Simulation summary

## a-Al2O3 with OH coverage of 7.2 nm⁻², surface O atom (bonded to H and 2 Al; donating an H bond to O; 2.5 Å below the adsorbate-free surface's top heavy atom) beside intact adsorbed BCl3, adsorption density 0.90 nm⁻²
r2SCAN ΔSCF on r2SCAN+rVV10 geometries results
remark: its lab check passed, but had no case like this; one small patch, and a learned potential made the glass; the surface is metastable, as it has a lower form; a bond of the surface opens
BE(O 1s) relative to E_vac of the surface prior to adsorption (single-line experimental calibration): 538.11 eV
O 1s binding energy shift relative to the substrate peak: 2.08 eV
O 1s initial-state shift vs. the substrate line: 1.47 eV
final-state component of the O 1s CLS (referenced to the substrate line): 0.61 eV

## a-HfO2 with OH coverage of 6.7 nm⁻², surface O atom (bonded to Hf, and to Si of the adsorbate; accepting an H bond from O; 1.1 Å below the adsorbate-free surface's top heavy atom) beside reacted Si2Cl6 (split into Cl5Si2 (on O) and Cl (with no bond to the surface)), adsorption density 0.84 nm⁻²
PBEsol ΔSCF on r2SCAN+rVV10 geometries results
remark: its lab check passed, but had no case like this; one small patch, and a learned potential made the glass; other products may be lower
BE(O 1s) relative to E_vac of the surface prior to adsorption (single-line experimental calibration): 535.71 eV
O 1s binding energy shift relative to the substrate peak: 1.20 eV

## (101) facet of SiO2 in the α-cristobalite phase capped with 4.9 OCH3 per nm², surface O atom (bonded to 2 Si; 2.3 Å below the surface's top heavy atom; one of 4 alike)
r2SCAN ΔSCF on r2SCAN+rVV10 geometries results
remark: its lab check passed, but had no case like this
binding energy Eb of the oxygen 1s level with respect to the vacuum level on a scale anchored to one measured peak: 537.03 eV
O 1s binding energy shift relative to the substrate peak: 0.18 eV
O 1s initial-state shift vs. the substrate line: 0.01 eV
final-state component of the O 1s CLS (referenced to the substrate line): 0.17 eV

## Si(100)-(2×1):H with H–Si–Si–H dimers, O atom (in C5H13AlO; bonded to C and Al, and to Si of the surface) of reacted AlMe2(OiPr) (inserted into a surface Si-Si bond), adsorption density 0.85 nm⁻²
PBEsol ΔSCF on r2SCAN+rVV10 geometries results
remark: its lab check passed, but had no case like this; other products may be lower
BE(O 1s) relative to E_vac of the surface prior to adsorption (single-line experimental calibration): 537.66 eV

## monoclinic HfO2(010) slab contacted on both sides by TiN(001), O atom (bonded to 3 Hf at 2.08 to 2.12 Å; 3.1 Å from the defect's centre; 4.3 Å into the monoclinic HfO2(010) from the electrode's outer plane) at N on O's site (4.3 Å into the monoclinic HfO2(010) from the electrode's outer plane) in a stack
PBEsol ΔSCF on r2SCAN geometries results
remark: atoms' shifts narrowly missed their lab check; one small model of the interface; the stack has a lower, rebuilt form; includes a wider rearrangement of the stack; the oxide's binding energies are probably too high
O 1s binding energy relative to the Fermi level, calibrated to one measured line: 531.65 eV

## clean (001)-oriented monoclinic ZrO2 surface
r2SCAN ΔSCF on r2SCAN+rVV10 geometries results
remark: its lab check passed, but had no case like this; the surface is metastable, as it has a lower form
interior O 1s BE (depth ≈ 5 Å, vs. E_vac, one-point calibration to experiment): 535.68 eV

## bare, unpassivated (100) TiN, O atom (bonded to C and Hf, and to Ti of the surface; one of 4 alike) of intact adsorbed Hf(OMe)4, adsorption density 0.86 nm⁻²
r2SCAN ΔSCF on r2SCAN+rVV10 geometries results
remark: its lab check passed, but had no case like this; the hole is probably overscreened in this small cell
O 1s binding energy (referenced to the Fermi level, calibrated to one measured line): 532.53 eV

## a-InGaZnO4 with OH coverage of 6.9 nm⁻², surface O atom (bonded to H and Ga, and to Si of the adsorbate; 1.4 Å below the adsorbate-free surface's top heavy atom) beside intact adsorbed SiH3(NMe2), adsorption density 0.86 nm⁻²
HSE06 ΔSCF on r2SCAN+rVV10 geometries results
remark: its lab check passed, but had no case like this; one small patch, and a learned potential made the glass; the surface is metastable, as it has a lower form; partly dissociated, with a bond stretched by over 18%
BE(O 1s) relative to E_vac of the surface prior to adsorption (single-line experimental calibration): 537.24 eV
O 1s binding energy shift relative to the substrate peak: 2.70 eV

## gaseous dimethyl ether (Me2O), O atom (bonded to 2 C), molecule in isolation
RPBE ΔSCF on r2SCAN+rVV10 geometries results
binding energy Eb of the oxygen 1s level with respect to the vacuum level on a scale anchored to one measured peak: 538.61 eV
O 1s XPS peak shift in binding energy, referenced to O with 2 bonded H neighbours in H2O vapour: -1.29 eV

## gaseous trimethoxy(phenyl)silane (SiPh(OMe)3), O atom (bonded to C and Si; one of 3 alike), isolated molecule
PBEsol ΔSCF on r2SCAN+rVV10 geometries results
binding energy Eb of the oxygen 1s level with respect to the vacuum level on a scale anchored to one measured peak: 537.92 eV
O 1s XPS peak shift in binding energy, referenced to O with 2 bonded H neighbours in H2O vapour: -1.98 eV

## bare Cu(111), O atom (in ClMoO2; bonded to Mo, and to Cu of the surface; one of 2 alike) of the adsorbed product of the step MoO2Cl2 → MoO2Cl* + Cl*, coverage 1.14 per nm²
PBEsol ΔSCF on r2SCAN+rVV10 geometries results
remark: its lab check passed, but had no case like this; the product may have lower forms
O 1s binding energy (referenced to the Fermi level, calibrated to one measured line): 530.25 eV

## pristine Rh(111), O atom (bonded to Ru, and to 3 Rh of the surface) of intact adsorbed RuO4, adsorption density 1.01 nm⁻²
r2SCAN ΔSCF on r2SCAN+rVV10 geometries results
remark: its lab check passed, but had no case like this; partly dissociated, with a bond stretched by over 18%; at best metastable, as a reacted form is lower
O 1s binding energy (referenced to the Fermi level, calibrated to one measured line): 529.69 eV